Calculated properties

* anatase TiO2:Al (4 Al replacing Ti, 2 O vacancies, 12-formula-unit cell), disorder modeled by one quasirandom supercell at zero stress: r²SCAN+rVV10 (remark: this method missed its lab check; these methods wrongly put other TiO2 phases below rutile) total energy with respect to the rutile phase -88.6 meV per formula unit
* amorphous InGaZnO4 quenched at 270 K/ps, Zn atom (bonded to 4 O; 3.20 Å from the defect) at an O vacancy holding one H (charge +1; as H on metal; the missing O was bonded to 1 In and 2 Ga; nearest metals Ga at 1.8 Å, Ga at 2.0 Å, In at 2.5 Å, In at 3.2 Å and Zn at 3.2 Å): HSE06 on r²SCAN geometries (remark: such values missed their lab check; a learned potential made the glass; includes a lasting rearrangement of the glass) ⁶⁷Zn NQCC (C_Q) -24.6 MHz
* a single Ir adatom on one layer of pseudomorphic Ru on Ir(111): DFT-PBEsol (remark: the same calculation in r2SCAN+rVV10 missed its lab check on metal adatoms; the added element's arrangement is assumed) adsorption energy relative to the free atom (negative = bound) -7.242 eV
* first transition state in the aqueous cleavage of the Al-O bond of [Al(OH)3-OSi(OH)3]⁻ (a cluster model of a silicate of Al) by HF, 3 further explicit waters, etchant at 1 mol/L, a path on which the metal first binds the new group; at this point: Al-F forms: B3LYP-D4/C-PCM Al–O distance to the leaving group 1.753 Å, absolute value of the imaginary frequency 154 cm^-1, Al···F distance for the bond being formed 2.438 Å, angle between the forming bond and the leaving-group bond 84 degrees